1. zirconium tin telluride (ZrSnTe$_{10}$), 2D sheet: r²SCAN (remark: doubtful: it includes the strain energy of another functional's geometry) mixing enthalpy ΔH$_{mix}$ with respect to ZrTe$_5$ and SnTe$_5$ in the same 2D structure 18.52 meV/atom
2. Sn$_3$GeSi$_2$N$_8$ (Pm), point defect Ce$_{Sn}$ (site 1 of 3), 1 in every 6 substituted: PBE cell parameter a 8.501 Å, unit-cell parameter b 3.182 Å, unit-cell edge length c 8.293 Å, average distance from the impurity site to the 4 nearest atoms 2.234 Å, volume change per atom 1.119 %
3. hafnium titanium nickel silicide (HfTi$_2$NiSi$_4$) (Pm): LDA atomic volume 14.4 Å³ per atom
4. indium gallium aluminum arsenide (In$_2$GaAlAs$_4$) (Cm), (010) slab, film thickness 8.3 Å: r²SCAN (remark: doubtful: it includes the strain energy of another functional's geometry) surface formation energy 0.64 J m⁻²
5. MgGe$_2$O$_5$ (P$\bar{1}$): revPBE+D3(BJ) calculated band gap 2.91 eV
6. Hf2TiC3 (P-3m1): PBEsol D(E) averaged from about 0.2 eV below to about 0.2 eV above E$_F$ 0.146 states/eV per atom, VRH shear modulus G 183.5 GPa, isotropic Young's modulus in the Voigt–Reuss–Hill (VRH) scheme 441.8 GPa, C$_{11}$ 488.1 GPa, C$_{12}$ 122.9 GPa, C$_{13}$ 135.5 GPa
7. Hf2SSe3 (C2/m), sheet, 2 layers: PBE+D3(BJ) cleavage energy E$_{cl}$ 0.44 J m⁻²
8. B$_2$CTe (R3m), point defect Se$_{Te}$, 1 in every 7 substituted: PBE (remark: doubtful: it includes the strain energy of another functional's geometry) ΔE$_{sub}$ -1.89 eV
9. MnNiCl$_2$I$_2$ (Cm), 2D sheet, thickness 1 layer: LDA E$_{form}$ -0.64 eV per atom
10. BiSb$_3$Te$_6$, point defect V$_{Te}^{0}$ (site 6 of 6) in a sheet, periodic cell with 20 atoms: PBE+D3 (remark: doubtful) IP 4.64 eV
11. Pd3PtHg2Te6 (C2/m): PBEsol ρ$_{calc}$ 9.707 g cm⁻³, mean distance to the closest neighbouring atom 2.669 Å, cell parameter a 13.70 Å, unit-cell parameter b 7.902 Å, unit-cell edge length c 5.312 Å, lattice angle β of the conventional cell 90.48 deg
12. tin silicide (SnSi$_3$) (P2/m), (100) slab, 17.1-Å-thick slab passivated with hydrogen: r²SCAN E$_{vac}$ − E$_{CBM}$ 3.93 eV